Calculated properties

Within r²SCAN, AuRu(SO4)2 [P-1] is found to have an effective mass of electrons of 46.00 mₑ. Na2SnSe3 [P21/c] was studied in r2SCAN+rVV10, where its effective mass of electrons equals 0.36 mₑ. Within r²SCAN, InGeTaO6 [P-31c] is found to have an effective mass of electrons of 0.42 mₑ. Within r²SCAN, KSr2RuO5 [Immm] is found to have an effective mass of electrons of 3.30 mₑ. Within r²SCAN, Fr2BaP2O6 [R-3m] is found to have an effective mass of electrons of 0.49 mₑ. La2GeI2 [P-3m1] was studied in r2SCAN+rVV10, where its effective mass of electrons equals 0.41 mₑ. Within r2SCAN+rVV10, TlAlBr4 [P2/c] is found to have an effective mass of electrons of 1.10 mₑ. Within r²SCAN, Sn2Nb2O7 [C2/m] is found to have an effective mass of electrons of 1.40 mₑ.